Calculated properties

Crystal	Symmetry	Theory	Formation energy per atom [eV/atom]
Na2AuSn3	P63/mmc	DFT-PBEsol	-0.3